Computed values

amorphous InGaZnO4 (cooled at 270 K/ps), O atom (bonded to 3 In and 1 Zn; 3.36 Å from the defect) at an O vacancy holding two H (charge +2; as one H on metal and a hydroxyl; the missing O was bonded to 2 In and 2 Ga; nearest metals Ga at 1.8 Å, In at 2.0 Å, Ga at 2.4 Å, In at 2.6 Å and In at 3.7 Å); DFT (r2SCAN) (remark: not checked against measurements; a learned potential made the glass; without the cell's charged background, about 0.2 eV higher per unit of positive charge; with the core hole its sign may differ); initial-state ΔBE(O 1s) vs. the O mean in the defect-free film 0.42 eV; O 1s binding energy shift without final-state effects, relative to the same atom in the absence of the defect 0.12 eV